| Formula | System | Method | Remark | Electron conductivity effective mass [m_0] | Intraband plasma frequency [eV] |
|---|---|---|---|---|---|
| MgZnO2 (Pmc21) with 6.25% of the O sites occupied by H (2.6×10²¹ cm⁻³) | ordered alloy, periodic array of neutral dopants, site beside 2 Mg and 2 Zn, at the undoped r2SCAN lattice, site symmetry m, no spin-orbit coupling | TASK on r2SCAN geometries | the same calculation in HSE06 missed its lab check; another form is close in energy, and other methods may prefer it | 0.707 | 2.27 |